First-principles data

[DFT (r2SCAN)] amorphous Ga2O3, O atom (bonded to 3 Ga; 3.74 Å from the defect) at an O vacancy with one H 3.0 Å away (charge -1; as H on metal; the missing O was bonded to 3 Ga; the metals nearest to the vacant site are Ga at 1.5 Å, Ga at 1.8 Å, Ga at 2.3 Å, Ga at 3.2 Å and Ga at 3.5 Å) (remark: such values missed their lab check; a learned potential made the glass; metals trap two of the electrons): oxygen-17 quadrupolar coupling C_Q = 5.09 MHz, asymmetry parameter of the nuclear quadrupole interaction = 0.42
[hybrid DFT (HSE06)] zinc blende gallium monoarsenide in F-43m, Na_Ga, charge -1, spin 1/2, about C3v symmetry, nucleus: Ga with 4 As at 2.44 to 2.45 Å, 5.84 Å from the atom with the most spin, mean of 3 alike: Voronoi spin population of the atom = 0.013 electrons, l = 0 projected spin population in the atom's PAW sphere = 0.001 electrons, p-orbital spin population in the atom's PAW sphere = 0.010 electrons, N_d↑ − N_d↓ in the atom's PAW sphere = 0.002 electrons
[harmonic transition-state theory on rev-vdW-DF2] reaction Rh(cod)(Cp)* + H* → Rh(cod)* + CpH* on Rh(111) precovered with 10.2 H per nm², 1.57 nm² cell, cod: 1,5-cyclooctadiene (remark: this method missed its lab check on clean surfaces' barriers; a lower path may have been missed; only an estimate, as no saddle converged; may be too fast, as any rise to the separated fragments isn't counted): log10 of the forward rate coefficient in s⁻¹ per surface site at 200 °C, for unit coverages of the reactants = 2.9, log10 of the forward rate coefficient in s⁻¹ per surface site at 300 °C, for unit coverages of the reactants = 4.6, log10 of the forward rate coefficient in s⁻¹ per surface site at 400 °C, for unit coverages of the reactants = 5.8
[r2SCAN+rVV10] (101) face of α-cristobalite (SiO2) bearing 4.9 single silanols (≡Si–OH) per square nanometre, reaction In-O-H* + Ti(OMe)4 → In-O-Ti(OMe)3* + MeOH (next cycle's ligand exchange; following O-H* + InMe3 → O-InMe2* + CH4 and then O-InMe2* + H2O → O-InMe(OH)* + CH4 and then O-InMe(OH)* + H2O → O-In(OH)2* + CH4; the grafted In is bonded to one O and one OH of the surface), computational cell spanning 1.63 nm^2 (remark: the starting surface has a lower form): vacuum-referenced highest occupied level of the reacted slab once any volatile product has desorbed = -6.78 eV, vacuum-aligned lowest empty level of the slab after reaction and purge of any gaseous product = -2.46 eV, difference in surface-normal dipole per cell, reacted surface without any gaseous product minus the step's starting surface (positive towards the vacuum) = -0.15 e Å
[HSE06 ΔSCF on r2SCAN+rVV10 geometries] β-Si3N4(0001) surface with 6.0 OH and 6.0 NH groups per nm², C atom (in C12H33N4Zr; bonded to 2 H, N and C; C-N 1.49 Å, C-C 1.51 Å) of reacted Zr(NEtMe)4 (turned into C12H33N4Zr (with H from the slab, on O)), areal coverage of 0.67 per square nanometer (remark: its lab check passed, but had no case like this; the surface is metastable, as it has a lower form; other products may be lower): C 1s core ionization energy (relative to the vacuum level of the surface with no adsorbate, calibrated using one experimental peak) = 291.57 eV
[rev-vdW-DF2] N out-diffusion at Si-terminated NiSi2(111), 3 N* per cell, areal density 5.9 nm⁻², weakest-binding N emerging from its minimum-energy site ≤ 2.58 Å deep to its minimum-energy surface site, other N* staying adsorbed (remark: not checked against measurements; the layer reconstructs the surface, and other reconstructions may be lower; a whole plane shifted sideways, so it may depend on the slab's size; the saddle leads to a state with a displaced host atom): E_a (overall, without ZPE) = 1.42 eV, barrier zero-point correction ΔZPE = -0.04 eV, ν_0(300 °C) = 9e+12 s⁻¹
[DFT (r2SCAN)] wurtzite gallium mononitride, B_Ga–Ca_Ga complex, charge state -1, Cs symmetry (remark: the structure may be metastable in r2SCAN): shortest B–N bond length at the defect = 1.456 angstrom, net μ_spin = 0 μB
[LAK on r2SCAN geometries] non-crystalline In–Ga–Zn oxide with [In]:[Ga]:[Zn] = 5:1:3, Zn atom (bonded to 5 O at 2.00 to 2.48 Å), quenched structure 6, no defects (remark: such values missed their lab check; a learned potential made the glass): ⁶⁷Zn quadrupole coupling constant (C_Q) = 9.9 MHz
[LAK on r2SCAN geometries] amorphous oxide of Ga and Zn in the atomic ratio 1:5, H on metal at an O vacancy holding one H (charge -1; with two electrons trapped on metals) (remark: such values missed their lab check, which had only other elements; a learned potential made the glass; some sites may ionize in a larger cell; some sites aren't minima in HSE06; most sites are probably less stable than at charge +1): mean abs(C_Q) of ²H over 6 sites coordinated by 3 Zn = 0.043 MHz
[HISS] antiferrodistortive strontium titanium trioxide, Hg_Ti, net spin moment: 1 μB for charge +1, 0 μB for charge 0, metastable defect configuration for charge +1 (remark: one charge is never the lowest (negative U); depends on the cell's size; may include a distortion of the host itself; such values missed their lab check): vertical optical emission energy, conduction band to defect, charge +1 before capture = 1.41 eV, Franck-Condon photoionization energy for electron release from charge 0 = 3.72 eV, vertical emission energy for radiative hole capture at charge state 0 = 0.33 eV, vertical photoionization energy for hole emission from charge state +1 = 2.65 eV
[r2SCAN+rVV10] layered hexagonal (held flat) AlN with Mg on 8.33% of the cation sites and Zr on 8.33% of the cation sites, clamped to the wurtzite phase's (0001) plane at -2% biaxial strain, one quasi-random Al40Mg4Zr4N48 cell: volume per cation = 19.37 Å3, unit-cell c/a ratio = 1.486, (σ_xx + σ_yy)/2 with z along the plane normal, tensile positive = -42.4 GPa
[LAK on r2SCAN geometries] amorphous oxide of Ga and Zn in the atomic ratio 2:1, O atom (bonded to 2 Ga and 1 Zn; 2.93 Å from the defect) at an O vacancy holding one H (charge -1; as H on metal; the missing O was bonded to 2 Ga and 2 Zn; nearest metals Ga at 1.6 Å, Ga at 2.1 Å, Zn at 2.4 Å, Zn at 3.3 Å and Zn at 3.4 Å) (remark: such values missed their lab check; a learned potential made the glass; metals trap two of the electrons; includes a lasting rearrangement of the glass): oxygen-17 quadrupolar coupling C_Q = 5.22 MHz